Calculated properties

DFT-PBEsol run on CaScSb (space group P4/nmm) finished: ΔH_f = -0.85 eV per atom
DFT (r2SCAN) run on NiOs9Cu6Zn2H2 (space group P3m1) finished: bulk modulus = 238 GPa
DFT (r2SCAN) run on KGaTe2 (space group I4/mcm, tetragonal) finished: mean atomic volume = 32.6 Å3/atom
DFT (r2SCAN) run on NaBa2CoN3 (space group P2_1/m, monoclinic) finished: mean atomic volume = 22.1 Å3/atom